Computed values

Calculations on CoMnO4 (C2/m) with r2SCAN+U+rVV10 yield an energy above hull of 147 meV/atom and a density of 4.83 g/cm³. Calculations on α-cesium molybdate (Pnma, orthorhombic) with r2SCAN yield an energy above hull of 0.0 meV/atom, a cohesive energy of 4.91 eV/atom and a density of 4.35 g/cm³. Experimentally, Cs2MoO4 (Pnma) has a density of 4.38 g/cm³ (orthorhombic, 298 K).